Computed values

H2O surface species on a NiAl(100) slab with aluminum termination by r²SCAN+rVV10//rev-vdW-DF2 (remark: the same calculation in rev-vdW-DF2 missed its lab check on binding energies) => Gibbs adsorption energy within the harmonic approximation at 200 °C and 10 Pa 0.09 eV, Gibbs adsorption energy within the harmonic approximation at 300 °C and 10 Pa 0.31 eV, Gibbs adsorption energy within the harmonic approximation at 400 °C and 10 Pa 0.52 eV